crystal & system & functional & remark & thermodynamic transition level ε(-1/-2) relative to the valence band maximum of amorphous InGa3Zn2O8 [eV] & depth of the (-1/-2) defect level below the conduction band edge of amorphous InGa3Zn2O8 [eV] & thermodynamic transition level ε(-1/-2) relative to the valence band maximum of amorphous HfO2 [eV] & depth of the (-1/-2) defect level below the conduction band edge of amorphous HfO2 [eV] \\
\hline
oxygen interstitial near the heterointerface of an amorphous HfO2 film on amorphous InGa3Zn2O8 & 1.0 Å from interface 2 inside amorphous InGa3Zn2O8, coordinated by 1 Hf + 1 In + 2 O in the +2 charge state and by 2 Hf + 1 In in the -2 state & HSE06 hybrid DFT & one site in one model; a metastable level; the defect moves or rebonds away from this site; not converged with the cell's size; this method missed its lab check & 1.48 & 1.38 & 1.39 & 4.17 \\